First-principles data

compound  space group  case  theory  remark  result
PbSi4O9  C2  -  r2SCAN+rVV10  doubtful  direction-averaged hole mass m_h (harmonic mean) 2.528 m_0
Nb2CSi  Pmn2_1  -  rev-vdW-DF2  -  near-Fermi-level density of states (DOS, window half-width ≈ 0.2 eV) 0.365 states/eV per atom
Lu2In3Ga3N8  P3m1  -  r²SCAN  -  conduction-band effective mass 0.16 m_0
K2SO4  I4/mmm  -  HISS  -  calculated E_g 2.57 eV
Mg3Hg3S4Te2  P3m1  -  r²SCAN  without LO-TO splitting  highest-frequency Γ mode without LO–TO splitting 378 cm^-1
Mg2YCu2  I4/mmm  -  GGA-PBEsol  -  volume 19.0 Å³/atom
SnGeSi  Imm2  -  optB88-vdW  -  volume 23.2 Å³/atom
PtTe2  P-3m1  [1-100], [11-20] shear strain component = +1.5%  PET-MAD-S 1.6 (machine-learned potential)  without LO-TO splitting  highest-frequency Γ mode without LO–TO splitting 163 cm^-1
Hf2SSe2Te  P3m1  -  DFT-LDA  -  near-Fermi-level density of states (DOS, window half-width ≈ 0.2 eV) 0.218 states/eV per atom
TiPtNiAl  F-43m  -  r²SCAN  -  near-Fermi-level density of states (DOS, window half-width ≈ 0.2 eV) 0.793 states/eV per atom; ⟨v_F⟩ 3.165 10⁵ m/s; isotropically averaged Drude plasma energy 3.979 eV; ⟨ρλ⟩ (orientational average) 10.45 10⁻¹⁶ Ω m²
V2Cr3  I4/mmm  +0.5% equibiaxial strain in (110)  r2SCAN+rVV10  -  near-Fermi-level density of states (DOS, window half-width ≈ 0.2 eV) 0.642 states/eV per atom; strain energy 0.652 meV per atom; mean in-plane stress σ_∥ (positive = tensile) 1.666 GPa
BeCu2GeSe2S2  C2  -  r²SCAN  -  heat of formation -0.52 eV per atom
FeO4  I-42m  at 6 GPa  r2SCAN+D3(BJ)  -  volume 10.9 Å³/atom
Cd2HgSeTe2  Cm  -  r²SCAN  -  conduction-band effective mass 0.05 m_0
K2CdThTe3S  Pm  -  r2SCAN+D4  -  conduction-band effective mass 0.61 m_0
NiRhF6  R-3  -2.4% biaxial strain in the (0001) plane  r²SCAN  -  strain perpendicular to the (0001) plane 1.909 %